{"compound": "OsFe3Sc2", "space_group": "P6_3/mmc, #194", "method": "r²SCAN", "formation energy E_f of the most favorable swap defect between two different elements [eV]": 0.03}
{"compound": "Al8Cu4Tb", "space_group": "I4/mmm, #139", "method": "r²SCAN", "formation energy E_f of the most favorable swap defect between two different elements [eV]": 0.49}
{"compound": "CuSmS2", "space_group": "P2_1/c, #14", "method": "r²SCAN", "remark": "another defect is cheaper", "formation energy E_f of the most favorable swap defect between two different elements [eV]": 1.86}
{"compound": "LiNbO3-type SnMgO3", "system": "elements: metals", "method": "r²SCAN", "formation energy E_f of the most favorable swap defect between two different elements [eV]": 0.81}
{"compound": "MoGe", "space_group": "P213", "method": "r²SCAN", "formation energy E_f of the most favorable swap defect between two different elements [eV]": 2.10}
{"compound": "Hf5Ge3", "space_group": "P6_3/mcm, #193", "system": "elements: metals", "method": "r²SCAN", "remark": "another defect is cheaper", "formation energy E_f of the most favorable swap defect between two different elements [eV]": 4.67}
{"compound": "ordered Mg0.2Zn0.8O", "space_group": "P3m1, #156", "method": "r²SCAN", "formation energy E_f of the most favorable swap defect between two different elements [eV]": -0.05}
{"compound": "Cu2ZnSiSeS3", "space_group": "Cm", "method": "r²SCAN", "formation energy E_f of the most favorable swap defect between two different elements [eV]": 0.22}
{"compound": "Mn3Mo3C", "space_group": "Fd-3m, #227", "method": "r²SCAN", "formation energy E_f of the most favorable swap defect between two different elements [eV]": 0.73}
{"compound": "SnGd3", "space_group": "Pm-3m, #221", "method": "r²SCAN", "formation energy E_f of the most favorable swap defect between two different elements [eV]": 2.40}
{"compound": "AlTiGe", "space_group": "Cmcm, #63", "method": "r²SCAN", "formation energy E_f of the most favorable swap defect between two different elements [eV]": 0.04}
{"compound": "Sc3MgCo2", "space_group": "P4/mmm", "method": "r²SCAN", "formation energy E_f of the most favorable swap defect between two different elements [eV]": 1.21}
{"compound": "Sc2CdS4 thiospinel", "method": "r²SCAN", "formation energy E_f of the most favorable swap defect between two different elements [eV]": 1.32}
{"compound": "AgTh4Se3", "space_group": "I4/mmm", "system": "elements: metals", "method": "r2SCAN+rVV10", "remark": "another defect is cheaper", "formation energy E_f of the most favorable swap defect between two different elements [eV]": 5.36}
{"compound": "PdMnAs", "space_group": "P-62m, #189", "method": "r²SCAN", "formation energy E_f of the most favorable swap defect between two different elements [eV]": 0.21}
{"compound": "Au5Pm", "space_group": "F-43m, #216", "method": "r²SCAN", "formation energy E_f of the most favorable swap defect between two different elements [eV]": 0.94}